Formula  Space group  Method  Result
C7H10O5  P1  HSE  calculated minimum direct energy gap 6.63 eV; calculated E_gap with SO coupling 6.63 eV
potassium promethium yttrium telluride (K3PmY2Te6)  C2/m  r2SCAN+rVV10  distance between the nearest yttrium and tellurium atoms 3.10 Å; distance between the nearest promethium and tellurium atoms 3.15 Å; distance between the nearest potassium and tellurium atoms 3.45 Å
C15H14N2OSe  P-1  r2SCAN+rVV10  effective hole mass along a direction tilted 14° from the normal to the a–b plane 4.1 m0; hole effective mass at 15° from the a axis 10 m0; effective hole mass along a direction 8 degrees from the crystallographic b axis 22 m0
CoPd3Cu  C2/m  r²SCAN  logarithmic volume derivative of the magnetic moment -0.06; hydrostatic bulk modulus 172 GPa
La-Fe-Ru compound La2FeRu3  R-3m  r²SCAN  distance between the nearest iron and ruthenium atoms 2.63 Å; distance between the nearest lanthanum and ruthenium atoms 3.03 Å
Cr(NH3)2HP2O7·3H2O  P-1  r2SCAN+U+rVV10  enthalpy of formation -1.4 eV per atom
Y3Ag2Ge4  C2/m  r²SCAN  Y 4d partial density of states at the Fermi level per eV per Y atom 0.63; Ag 4d partial density of states at the Fermi level per eV per Ag atom 0.047; Ge 4s partial density of states at the Fermi level per eV per Ge atom 0.022; Ge 4p partial density of states at the Fermi level per eV per Ge atom 0.14
Ti2V5Mo2  C2/m  r²SCAN  absolute value of eQV_zz/h at the molybdenum nucleus 1.18 MHz; frequency of the uppermost Mo NQR line 0.323 MHz
rubidium actinium mercury oxide (RbAcHgO3)  P2_1/m  r²SCAN  zz component of the Rb electric-field-gradient tensor in its principal axis system -5.90 ×10²¹ V/m²; asymmetry parameter of the electric field gradient at Rb 0.74; absolute value of eQV_zz/h at the rubidium nucleus 19.0 MHz; frequency of the uppermost Rb NQR line 10.3 MHz; zz component of the Ac electric-field-gradient tensor in its principal axis system 32.6 ×10²¹ V/m²; asymmetry parameter of the electric field gradient at Ac 0.44
Mg-Ni-Sn compound Mg3Ni8Sn  R3m  r²SCAN  unscreened Drude plasma energy 3.92 eV; lowest plasmon frequency 13.37 eV; plasmonic quality factor −ε1/ε2 at 633 nm 0.68; opaque-surface solar absorptance α_sol 33 %; luminous transmittance of a 10 nm thick film 30 %; spectral width of the hyperbolic regime 0.00 eV
barium scandium iridium oxide (Ba3ScIr2O9)  P-3m1  r²SCAN  μ_Ir 0.65 μB
Y3Sc2Sn3  P63/mcm  r²SCAN  zz component of the Sn electric-field-gradient tensor in its principal axis system 11.1 ×10²¹ V/m²; asymmetry parameter of the electric field gradient at Sn 0.55
Sc4GeAs2S  P2/m  r²SCAN  distance between the nearest scandium and germanium atoms 2.69 Å; distance between the nearest scandium and sulfur atoms 2.70 Å; distance between the nearest scandium and arsenic atoms 2.71 Å
potassium copper zinc fluoride (K4CuZn3F12)  I4/mmm  r2SCAN+U  total magnetic moment per atom 0.1 Bohr magnetons per atom
Hf-V-Fe compound Hf3VFe4  P4/mmm  r²SCAN  unscreened Drude plasma energy 4.07 eV; minimum principal-axis bare plasma energy ħω_p,min 3.65 eV; lowest plasmon frequency 16.11 eV; opaque-surface solar absorptance α_sol 45 %; luminous transmittance of a 10 nm thick film 22 %; spectral width of the hyperbolic regime 0.00 eV
calcium cobalt germanide (CaCoGe2)  Cmcm  r²SCAN  electron occupation of the 3d subshell per cobalt atom 8.1; Co 3d-band center vs. EF (occupied states) -1.51 eV; electron occupation of the 4s subshell per germanium atom 1.5; Ge 4s-band center vs. EF (occupied states) -8.83 eV; electron occupation of the 4p subshell per germanium atom 3.2; Ge 4p-band center vs. EF (occupied states) -3.09 eV